Calculated properties

GeI4 (germanium tetraiodide) (space group I-43m, cubic) by r2SCAN+rVV10 -> net magnetic moment μ 0.00 μB per atom
BiCdWO4(AsO4) (space group I-4, tetragonal) by hybrid DFT (HSE06) -> net magnetic moment μ 0.00 μB per atom
Li2CuSb (space group F-43m) by r2SCAN+rVV10 -> net magnetic moment μ 0.00 μB per atom
TlIrTeBr2 (space group C2/m, monoclinic) by r2SCAN+rVV10 -> net magnetic moment μ 0.00 μB per atom
cesium barium iodide (CsBa2I5) (space group P2_1/c, monoclinic) by r2SCAN+rVV10 -> net magnetic moment μ 0.00 μB per atom
Rb2PoCl6 (space group P42/m) by r2SCAN+rVV10 -> net magnetic moment μ 0.00 μB per atom
Ge2H6BrCl (space group Pmc2_1, orthorhombic) by r2SCAN+D4 -> net magnetic moment μ 0.00 μB per atom
cesium phosphide (CsP) (space group P2_12_12_1, orthorhombic) by r2SCAN+rVV10 -> net magnetic moment μ 0.00 μB per atom
lithium gallium telluride (Li2Ga2Te3) (space group C2/m, monoclinic) by r2SCAN+D4 -> net magnetic moment μ 0.00 μB per atom
tungsten cobalt boride (W3CoB3) (space group Cmcm, orthorhombic) by DFT-PBE -> net magnetic moment μ 0.00 μB per atom
Na5La6O6Br13 (space group Cmm2, orthorhombic) by DFT (r2SCAN) -> net magnetic moment μ 0.00 μB per atom
yttrium copper sulfide (YCu3S3) (space group R-3, rhombohedral) by DFT-PBE -> net magnetic moment μ 0.00 μB per atom